Relaxed structures from a DFT study of an extra N atom in amorphous Ta4N

They can include metastable forms, forms that only their symmetry keeps from distorting, and reference structures, such as a clean host or a free molecule. Many lattices were held, and may come from another functional. Learned potentials proposed many of the starting structures, and made any amorphous part.

A cell of the glass with one added N atom (21 N and 80 Ta atoms), relaxed in r2SCAN:
101
Lattice="11.1799 0.1747 0.0369 0.1764 11.8456 -0.1034 0.0359 -0.104 11.9278" pbc="T T T"
Ta 8.951 4.381 0.146
Ta 1.734 7.331 0.223
Ta 3.502 4.923 0.291
Ta 4.386 9.636 0.28
Ta 4.987 2.203 0.453
Ta 6.57 11.583 0.563
Ta 7.934 6.754 0.783
Ta 1.983 2.337 0.889
Ta 10.086 9.114 1.097
Ta 11.234 11.989 1.183
Ta 8.37 1.761 1.258
Ta 3.411 0.347 1.646
Ta 1.973 9.852 1.741
N 6.064 6.837 1.822
Ta 10.324 6.211 1.915
Ta 10.803 3.237 2.003
Ta 6.01 4.595 1.956
Ta 6.712 8.902 2.034
Ta 4.03 7.391 2.406
N 3.967 5.11 2.452
Ta 1.833 5.129 2.664
N 6.565 11.026 2.726
Ta 8.684 11.112 2.667
Ta 3.881 3.042 2.967
Ta 4.602 10.253 2.991
Ta 6.171 1.401 3.143
N 1.605 3.125 3.092
Ta 0.744 7.766 3.155
Ta 8.455 3.907 3.264
Ta 1.341 1.108 3.423
Ta 9.079 8.586 3.637
Ta 7.044 6.466 3.749
Ta 0.173 10.501 3.831
Ta 9.744 1.415 3.869
N 2.485 6.787 3.895
Ta 0.089 3.641 4.648
Ta 4.227 5.703 4.711
Ta 9.753 6.188 4.819
Ta 2.813 8.655 4.91
Ta 6.637 10.789 4.878
Ta 6.195 3.661 4.998
Ta 3.272 11.787 5.006
N 7.92 5.011 5.052
N 4.512 10.032 5.064
Ta 5.552 8.179 5.205
Ta 2.702 2.837 5.396
Ta 7.725 1.401 5.617
Ta 1.391 6.034 5.636
Ta 10.959 8.622 5.922
Ta 9.267 10.887 5.937
N 0.195 10.567 6.013
Ta 0.219 0.884 6.127
Ta 8.08 8.382 6.189
Ta 9.147 3.69 6.389
Ta 5.211 1.371 6.503
Ta 6.861 5.888 6.75
Ta 4.451 10.242 7.123
Ta 4.179 4.069 7.154
Ta 3.841 7.158 7.235
Ta 1.03 3.572 7.441
Ta 1.625 10.307 7.46
N 1.109 5.688 7.633
Ta 10.081 6.188 7.602
N 10.558 2.468 7.723
Ta 2.843 0.976 7.828
Ta 7.1 11.014 7.816
N 8.067 7.241 7.962
N 4.943 0.21 8.243
Ta 9.023 1.17 8.158
Ta 7.033 3.478 8.166
Ta 0.922 7.78 8.303
N 9.201 10.985 8.378
Ta 6.159 8.261 8.59
Ta 9.306 8.974 8.683
Ta 0.407 0.954 9.029
Ta 4.874 5.562 9.201
Ta 4.997 2.026 9.422
Ta 10.066 3.871 9.392
Ta 1.909 5.628 9.534
Ta 7.834 6.095 9.702
Ta 3.331 8.438 9.724
Ta 5.262 10.932 9.926
Ta 2.304 2.925 10.033
N 8.079 4.012 10.072
N 5.375 8.82 10.432
Ta 7.656 1.89 10.577
Ta 0.519 9.476 10.626
Ta 9.323 11.336 10.632
N 4.278 3.461 10.75
N 3.465 6.476 10.708
Ta 10.299 6.959 10.829
N 9.608 9.172 10.831
N 0.242 11.597 10.763
N 5.837 0.82 10.907
Ta 2.419 11.535 10.921
Ta 6.251 4.229 11.131
Ta 7.486 8.986 11.163
Ta 10.669 2.002 11.373
N 2.418 9.284 11.517
Ta 5.382 6.959 11.677
Ta 0.627 4.516 11.79

A cell of the glass with one added N atom (21 N and 80 Ta atoms), relaxed in r2SCAN:
101
Lattice="11.5789 -0.1724 -0.1049 -0.1708 11.8769 -0.0266 -0.1049 -0.0261 11.5156" pbc="T T T"
Ta 4.193 2.608 0.024
Ta 2.786 9.271 0.036
Ta 8.338 9.349 0.065
Ta 4.117 11.674 0.14
Ta 6.786 1.06 0.238
Ta 11.335 5.244 0.263
Ta -0.092 8.655 0.515
N 0.027 1.436 0.567
Ta 9.519 2.415 0.623
N 7.816 5.502 0.944
Ta 1.392 2.911 1.095
Ta 6.555 3.765 1.158
Ta 5.381 8.626 1.177
Ta 1.198 11.434 1.154
Ta 2.462 6.509 1.344
Ta 9.166 7.03 1.378
N 1.115 5.014 1.946
N 3.288 2.637 1.961
N 3.398 8.54 1.961
Ta 6.673 10.977 2.059
Ta 10.221 9.909 2.299
Ta 6.46 6.278 2.367
Ta 9.02 4.452 2.509
Ta 10.969 1.009 2.575
Ta 5.081 1.57 2.586
Ta 8.067 1.713 2.683
Ta 3.996 4.411 2.794
Ta 1.524 8.857 2.87
Ta 3.528 10.771 2.862
Ta -0.07 6.584 3.068
N 9.835 7.935 3.196
Ta 7.666 8.7 3.185
Ta 0.016 3.77 3.374
Ta 2.287 1.722 3.595
N 5.319 11.566 3.575
Ta 4.098 7.543 3.705
N 5.262 5.731 4.02
Ta 0.647 11.27 4.096
Ta 6.484 3.828 4.224
Ta 9.16 11.42 4.298
N 0.823 5.272 4.541
Ta 8.925 6.565 4.532
Ta 5.57 9.765 4.633
N 2.843 0.047 4.799
Ta 11.115 8.588 4.802
Ta 6.697 0.7 4.953
Ta 8.959 2.816 5.027
Ta 4.308 2.202 5.415
Ta 1.843 6.895 5.362
Ta 6.451 6.91 5.476
Ta 2.588 9.861 5.504
Ta 11.262 1.587 5.573
Ta 1.979 3.816 5.563
Ta 10.776 4.852 5.817
Ta 4.375 5.061 5.832
Ta 8.109 9.461 6.02
N 6.458 4.979 6.42
N 8.182 7.366 6.579
Ta 11.157 10.566 6.634
Ta 2.113 0.733 6.742
Ta 4.352 8.018 6.85
Ta 8.755 0.431 6.869
N 6.281 0.821 7.04
Ta 6.559 2.924 7.064
N 0.861 5.184 7.13
Ta 10.111 7.792 7.248
Ta 6.018 10.666 7.31
Ta 8.331 5.423 7.385
N 1.631 10.529 7.454
Ta 1.525 8.442 7.723
Ta 9.421 2.964 7.924
Ta 0.8 3.12 7.94
Ta 2.628 5.705 8.013
Ta 3.755 3.145 8.274
Ta 11.076 0.529 8.439
N 3.402 0.858 8.368
Ta 5.559 5.616 8.379
Ta 7.067 8.078 8.377
N 5.148 9.165 8.529
Ta 9.026 10.122 8.711
Ta 3.411 10.52 8.689
Ta 11.07 5.222 8.75
N -0.082 7.548 8.81
Ta 5.338 0.926 9.096
Ta 8.31 0.778 9.617
Ta 4.172 7.737 9.749
Ta 0.423 10.23 9.68
Ta 6.628 3.313 9.821
Ta 2.111 1.194 9.944
N 8.808 2.761 9.99
Ta 9.647 7.349 9.988
Ta 11.034 2.614 10.183
Ta 1.95 4.246 10.302
Ta 1.275 7.103 10.32
Ta 5.939 10.201 10.317
N 10.122 9.438 10.399
N 2.197 11.08 10.548
Ta 8.768 4.753 10.751
Ta 6.738 6.726 10.911
Ta 4.361 5.28 11.092
Ta 10.235 11.489 11.204

A cell of the glass after its guest was taken out (20 N and 80 Ta atoms), relaxed in r2SCAN:
100
Lattice="11.5789 -0.1724 -0.1049 -0.1708 11.8769 -0.0266 -0.1049 -0.0261 11.5156" pbc="T T T"
Ta 4.165 2.646 0.018
Ta 2.829 9.233 0.03
Ta 8.388 9.425 0.076
Ta 4.127 11.672 0.15
Ta 6.757 1.088 0.237
Ta 11.356 5.189 0.308
Ta -0.076 8.653 0.518
Ta 9.526 2.462 0.614
Ta 1.287 2.426 0.924
N 7.82 5.503 0.967
Ta 6.538 3.789 1.161
Ta 5.427 8.637 1.19
Ta 1.262 11.375 1.157
Ta 2.47 6.549 1.369
Ta 9.146 7.059 1.375
N 3.223 2.566 1.889
N 1.185 5.055 1.934
N 3.435 8.561 1.981
Ta 6.694 11.006 2.073
Ta 10.262 9.891 2.292
Ta 6.466 6.282 2.396
Ta 10.963 0.966 2.525
Ta 9.065 4.494 2.525
Ta 5.078 1.596 2.592
Ta 8.047 1.758 2.67
Ta 3.831 4.361 2.863
Ta 1.538 8.844 2.895
Ta 3.567 10.732 2.86
Ta -0.116 6.623 3.083
Ta 0.126 3.751 3.231
N 9.823 7.941 3.213
Ta 7.696 8.724 3.197
Ta 2.265 1.696 3.565
N 5.319 11.582 3.577
Ta 4.104 7.519 3.709
N 5.236 5.702 4.006
Ta 0.662 11.254 4.111
Ta 6.46 3.822 4.201
Ta 9.165 11.437 4.287
N 0.784 5.268 4.502
Ta 8.901 6.58 4.546
Ta 5.59 9.777 4.636
N 2.858 0.065 4.829
Ta 11.108 8.592 4.825
Ta 6.696 0.717 4.953
Ta 8.952 2.821 5.021
Ta 1.841 6.881 5.346
Ta 4.271 2.183 5.395
Ta 11.248 1.581 5.547
Ta 1.969 3.812 5.513
Ta 6.437 6.921 5.494
Ta 2.588 9.868 5.523
Ta 10.771 4.873 5.778
Ta 4.366 5.045 5.838
Ta 8.111 9.489 6.045
N 6.444 4.989 6.42
N 8.168 7.385 6.589
Ta 11.142 10.574 6.649
Ta 2.095 0.739 6.776
Ta 4.337 8.016 6.848
Ta 8.742 0.438 6.897
N 6.269 0.829 7.031
Ta 6.545 2.934 7.057
N 0.856 5.215 7.108
Ta 10.093 7.795 7.267
Ta 6.011 10.665 7.296
Ta 8.317 5.432 7.382
N 1.616 10.512 7.476
Ta 1.514 8.418 7.714
Ta 9.415 2.988 7.918
Ta 0.807 3.152 7.907
Ta 2.62 5.701 8.026
Ta 3.714 3.105 8.268
Ta 11.079 0.557 8.444
N 3.409 0.846 8.366
Ta 5.547 5.621 8.384
Ta 7.062 8.095 8.381
N 5.148 9.173 8.528
Ta 3.408 10.523 8.695
Ta 11.08 5.246 8.75
N -0.089 7.584 8.834
Ta 9.043 10.142 8.751
Ta 5.351 0.921 9.077
Ta 8.382 0.801 9.675
Ta 4.181 7.739 9.738
Ta 0.446 10.194 9.67
Ta 6.619 3.325 9.819
Ta 2.035 1.152 9.998
N 8.775 2.792 9.995
Ta 9.643 7.37 10.004
Ta 11.025 2.662 10.139
Ta 1.936 4.203 10.348
Ta 1.284 7.091 10.329
Ta 5.952 10.206 10.322
N 10.158 9.477 10.429
N 2.233 11.03 10.55
Ta 8.781 4.776 10.765
Ta 6.736 6.694 10.887
Ta 4.358 5.299 11.089
Ta 10.395 11.6 11.217

A cell of the glass with one added N atom (21 N and 80 Ta atoms), relaxed in r2SCAN:
101
Lattice="11.2213 0.068 -0.0303 0.0687 11.5774 -0.05 -0.0259 -0.0504 12.1543" pbc="T T T"
Ta 1.382 5.598 -0.014
Ta 4.783 2.286 0.129
Ta 4.327 9.61 0.171
N 8.686 0.797 0.267
N 9.619 3.355 0.532
Ta 4.024 5.021 0.577
Ta 6.105 6.998 0.588
N 6.385 9.214 0.627
Ta 8.515 8.655 0.68
N 0.447 11.405 0.732
Ta 8.939 5.464 0.934
N 2.93 1.639 1.033
Ta 6.946 11.562 1.022
Ta 3.185 7.507 1.18
N 6.603 2.125 1.285
Ta 11.221 7.731 1.532
Ta 1.769 9.938 1.662
Ta 6.313 4.182 1.849
Ta 11.199 3.903 1.874
Ta 8.717 2.133 1.974
Ta 3.817 0.115 2.248
Ta 1.093 1.307 2.152
N 9.366 7.227 2.197
N 8.318 10.143 2.215
Ta 10.394 10.795 2.426
Ta 3.217 3.309 2.454
N 1.816 8.07 2.651
Ta 6.04 9.175 2.687
Ta 7.576 6.489 2.934
N 5.902 11.32 2.893
Ta 4.78 6.378 3.147
Ta 1.898 5.961 3.182
Ta 5.817 1.883 3.343
Ta 8.8 8.717 3.78
Ta 7.951 11.56 3.793
N 6.368 5.112 3.914
Ta 10.233 5.883 3.89
Ta 3.386 8.772 3.944
Ta 10.325 1.747 4.183
Ta 0.46 8.452 4.203
Ta 8.047 3.747 4.368
N 10.206 3.874 4.406
Ta 1.615 11.127 4.354
Ta 3.11 1.748 4.707
Ta 1.198 3.792 4.652
Ta 4.836 4.07 4.856
Ta 5.144 11.116 4.891
N 4.762 7.519 5.004
Ta 10.158 10.663 5.304
Ta 6.756 6.787 5.486
N 3.368 10.029 5.585
Ta 3.326 6.098 5.724
Ta 7.46 9.793 6.05
Ta 8.233 1.338 6.432
Ta 0.726 6.383 6.363
Ta 9.526 7.955 6.431
Ta 5.297 1.997 6.554
Ta 1.525 9.318 6.63
Ta 0.355 1.102 6.658
Ta 10.401 3.715 6.666
Ta 4.713 8.732 6.68
N 8.185 6.404 6.947
Ta 3.22 11.559 6.989
Ta 2.597 3.237 7.101
Ta 7.554 4.346 7.119
Ta 5.017 4.896 7.788
Ta 9.599 10.826 7.962
N 1.888 1.276 8.078
Ta 6.204 11.261 8.085
Ta 3.021 7.112 8.19
N 4.381 2.961 8.287
Ta 6.69 7.201 8.29
Ta 9.607 5.895 8.42
N 8.037 0.812 8.534
N 10.667 4.149 8.847
Ta 0.267 8.213 8.767
N 5.053 8.4 8.907
Ta 9.034 2.658 8.975
Ta 6.298 2.258 9.214
Ta 0.933 11.239 9.198
Ta 0.743 2.511 9.293
Ta 1.155 5.426 9.257
Ta 3.628 9.858 9.341
Ta 3.512 1.385 9.421
Ta 8.794 8.76 9.506
Ta 3.52 4.123 9.971
N 10.27 11.203 10.107
Ta 8.24 11.551 10.43
Ta 4.354 6.904 10.546
Ta 6.385 9.133 10.597
Ta 7.948 6.418 10.656
Ta 6.082 4.672 10.769
Ta 5.292 0.032 10.885
Ta 10.347 4.227 10.992
Ta 10.527 7.12 11.004
Ta 1.869 8.324 11.041
Ta 10.602 1.302 11.576
Ta 10.839 9.851 11.626
Ta 2.278 0.087 11.706
Ta 7.796 2.622 11.651
Ta 1.863 2.932 11.851

A cell of the glass with one added N atom (21 N and 80 Ta atoms), relaxed in r2SCAN:
101
Lattice="11.2213 0.068 -0.0303 0.0687 11.5774 -0.05 -0.0259 -0.0504 12.1543" pbc="T T T"
Ta 1.281 5.645 0.018
Ta 4.295 9.641 0.143
Ta 4.761 2.28 0.158
N 8.664 0.793 0.299
N 9.591 3.345 0.565
Ta 3.966 5.046 0.606
Ta 6.076 7.004 0.604
Ta 8.475 8.704 0.64
N 6.345 9.212 0.621
N 0.449 11.396 0.688
N 2.898 1.649 1.044
Ta 8.987 5.476 0.968
Ta 6.927 11.503 1.013
N 6.592 2.142 1.228
Ta 3.142 7.527 1.175
Ta 11.185 7.802 1.477
Ta 1.734 9.953 1.629
Ta 6.293 4.235 1.828
Ta 11.152 3.871 1.932
Ta 8.663 2.121 2
Ta 3.776 0.091 2.215
Ta 1.091 1.313 2.179
N 9.365 7.257 2.217
N 8.289 10.171 2.242
Ta 10.338 10.838 2.333
Ta 3.199 3.304 2.473
N 1.778 8.094 2.645
Ta 5.983 9.184 2.695
Ta 7.577 6.504 2.945
N 5.873 11.329 2.898
Ta 5.734 1.895 3.174
Ta 1.867 6 3.211
Ta 4.764 6.377 3.155
Ta 8.773 8.755 3.789
Ta 7.84 0.054 3.906
N 6.388 5.104 3.907
Ta 10.262 5.891 3.866
Ta 3.347 8.725 3.97
Ta 10.366 1.728 4.213
Ta 0.435 8.477 4.191
Ta 8.086 3.7 4.372
N 10.242 3.876 4.407
Ta 1.658 11.12 4.375
Ta 3.171 1.729 4.7
Ta 1.247 3.782 4.659
Ta 4.89 4.043 4.878
Ta 5.042 11.073 4.861
N 4.746 7.491 5.029
Ta 10.205 10.638 5.331
Ta 6.728 6.759 5.492
N 3.339 10.022 5.615
Ta 3.38 6.05 5.779
N 6.74 0.244 5.885
Ta 7.471 9.733 6.075
Ta 0.743 6.396 6.358
Ta 9.522 7.879 6.418
Ta 8.507 1.294 6.484
Ta 5.529 1.964 6.461
Ta 0.427 1.098 6.676
Ta 10.454 3.736 6.705
Ta 4.711 8.714 6.704
Ta 1.532 9.352 6.658
N 8.095 6.34 6.974
Ta 3.234 0.057 7.062
Ta 2.678 3.314 7.089
Ta 7.573 4.199 7.076
Ta 5.02 4.642 7.847
Ta 6.258 11.242 7.996
N 2.032 1.381 8.097
Ta 9.708 10.706 8.091
Ta 2.968 7.114 8.193
Ta 6.591 7.035 8.33
Ta 9.536 5.857 8.437
N 8.069 0.618 8.519
Ta 0.174 8.29 8.748
N 10.59 4.048 8.878
N 4.949 8.279 8.912
Ta 9.498 2.145 9.056
Ta 6.648 2.228 9.115
Ta 1.017 5.485 9.216
Ta 1.06 11.379 9.191
Ta 3.826 1.701 9.264
Ta 0.959 2.642 9.335
Ta 3.621 9.875 9.312
Ta 8.675 8.664 9.508
Ta 3.333 4.32 9.975
N 10.246 0.153 10.057
Ta 8.252 11.426 10.493
Ta 4.278 6.939 10.592
Ta 6.307 9.112 10.556
Ta 5.909 4.553 10.722
Ta 7.861 6.291 10.711
Ta 5.249 0.056 10.81
Ta 10.29 4.22 10.974
Ta 10.438 7.129 10.985
Ta 1.801 8.421 11.023
Ta 10.771 9.973 11.402
Ta 7.777 2.622 11.636
Ta 2.262 0.14 11.67
Ta 10.589 1.426 11.758
Ta 1.836 2.987 11.948
